Calculated properties

| compound | space group | case | theory | remark | energy of formation [eV] |
|---|---|---|---|---|---|
| Al1 B2 N2 P1 | Cm | neutral V_Al, 36-atom supercell, referenced to the pure elements | MACE-MPA-0+D3(BJ) (machine-learned potential) | - | 3.8 |
| O3 Pb1 S3 Sb2 | Cm | neutral Pb_Sb, 27-atom supercell, referenced to the pure elements | r2SCAN+rVV10 | doubtful: it includes the strain energy of another functional's geometry | 2.2 |
| Ga1 In3 P4 | P-4m2 | neutral V_Ga, (001) biaxial strain ε = +1.6% (indexed on the ordered crystal's axes), 32 atoms per cell, elemental reference states | PBEsol+D3 | doubtful: it includes the strain energy of another functional's geometry | 4.3 |
| La5 O9 Y1 | Cm | neutral V_O (site 5 of 9), 30-atom supercell, referenced to the pure elements | r²SCAN | doubtful: it includes the strain energy of another functional's geometry | 7.1 |
| Al1 As5 Ga4 | I-4 | neutral V_As (next to 1 Al and 3 Ga), 30-atom supercell, referenced to the pure elements | GGA-PBE | - | 3.3 |
| Mo1 S2 Se2 V1 | P-6m2 | neutral Vac_Se, 24-atom supercell, referenced to the pure elements | PBE+D3(BJ) | - | 2.8 |
| ZnO | Immm | neutral O vacancy, under -1% of biaxial strain in the (110) plane, 32-atom cell, O-rich | PBE+D3(BJ) | doubtful: it includes the strain energy of another functional's geometry | 4.1 |
| Ge1 Si7 | Cm | neutral V_Ge, in the germanium-rich limit, using a cell of 32 atoms | PET-OMat-S (machine-learned potential) | doubtful: the cell, or its vacuum, may be too small for this result | 2.9 |
| Sc3AlN4 | Pm-3m | neutral N vacancy (next to 6 Sc), 32-atom cell, from the pure elements | PET-OMAD-S (machine-learned potential) | - | 4.2 |
| Al2 Lu1 O6 Y1 | Imm2 | neutral V_Al, 40-atom supercell, referenced to the pure elements | GGA-PBE | - | 12.0 |
| MgZnGe2Sb4 | I-4 | neutral Ge vacancy (site 2 of 2), 32-atom cell, from the pure elements | LAK | doubtful: it includes the strain energy of another functional's geometry | 1.5 |
| Ga2 In1 N3 | P3m1 | neutral N_i, 24-atom supercell, referenced to the pure elements | PBE+D3 | doubtful: it includes the strain energy of another functional's geometry | 4.6 |
| Nb2CrB2 | P4/mbm | neutral N interstitial, 30-atom cell, from the pure elements | r²SCAN | doubtful: it includes the strain energy of another functional's geometry | -0.8 |
| Al4 Cu1 Ti1 | I-4m2 | neutral V_Cu, 24-atom supercell, referenced to the pure elements | PET-OMat-S (machine-learned potential) | - | 1.1 |
| manganese pyrovanadate | C2/m | neutral Vac_Mn, 33-atom supercell, referenced to the pure elements | GGA-PBEsol | - | 1.6 |
| Mo1 Pt1 Te4 | P-6m2 | neutral V_Te (next to 3 Mo), 24-atom supercell, referenced to the pure elements | rev-vdW-DF2 | - | 3.2 |